First-principles data

Ga7AlAs8 [F-43m], Be-on-Al substitution, ordered alloy, chemical potentials referenced to the elemental phases; rev-vdW-DF2 with HSE06 band edges (remark: not checked against measurements); formation energy for E_F in the middle of the band gap 0.37 eV; thermodynamically stable charge state at E_F = E_VBM + E_g/2 -1 e
cristobalite-like GeSe2 [I-42d], Pd-on-Ge substitution, μ_i = μ_i(pure element) for every species; HSE06 (remark: a hybrid suits this metal reservoir poorly; not checked against measurements); formation energy for E_F in the middle of the band gap 1.61 eV; thermodynamically stable charge state at E_F = E_VBM + E_g/2 -1 e; E_f(q = +2, E_F = E_VBM) 1.46 eV; E_f(q = 0, E_F = E_VBM) 2.02 eV; E_f(q = -1, E_F = E_VBM) 2.83 eV; E_f(q = -2, E_F = E_VBM) 4.41 eV
galena (PbS) [Fm-3m], interstitial Cu, with the pure elements as reservoirs; r2SCAN+rVV10 with HSE06 band edges (remark: a lower state may be missing; not checked against measurements); formation energy for E_F in the middle of the band gap 0.97 eV; thermodynamically stable charge state at E_F = E_VBM + E_g/2 1 e
MgZn7Se8 [F-43m], Er on Mg's site, an ordered alloy, with the pure elements as reservoirs; rev-vdW-DF2 with HSE06 band edges (remark: the guest's 4f shell is frozen; not checked against measurements); formation energy for E_F in the middle of the band gap -0.41 eV; thermodynamically stable charge state at E_F = E_VBM + E_g/2 1 e
Al4Sb3As [P-43m], Te-on-As substitution, ordered alloy, chemical potentials referenced to the elemental phases; rev-vdW-DF2 with HSE06 band edges (remark: not checked against measurements); formation energy for E_F in the middle of the band gap 0.37 eV; thermodynamically stable charge state at E_F = E_VBM + E_g/2 1 e
2H-MoTe2, N interstitial, μ_i = μ_i(pure element) for every species; rev-vdW-DF2 with HSE06 band edges (remark: a lower state may be missing; not checked against measurements); formation energy for E_F in the middle of the band gap 1.74 eV; thermodynamically stable charge state at E_F = E_VBM + E_g/2 0.00 e
orthorhombic SrBi2Ta2O9 [Cmc2_1], Pd interstitial, μ_i = μ_i(pure element) for every species; HSE06 (remark: a lower state may be missing; a hybrid suits this metal reservoir poorly; not checked against measurements); formation energy for E_F in the middle of the band gap 1.12 eV; thermodynamically stable charge state at E_F = E_VBM + E_g/2 2 e; E_f(q = +4, E_F = E_VBM) -4.75 eV; E_f(q = +3, E_F = E_VBM) -3.69 eV; E_f(q = +2, E_F = E_VBM) -2.64 eV; E_f(q = +1, E_F = E_VBM) -0.26 eV
CuAu-ordered GaAlAs2 [P-4m2], Co interstitial, ordered alloy, chemical potentials referenced to the elemental phases; rev-vdW-DF2 with HSE06 band edges (remark: a lower state may be missing; not checked against measurements); formation energy for E_F in the middle of the band gap 2.12 eV; thermodynamically stable charge state at E_F = E_VBM + E_g/2 1 e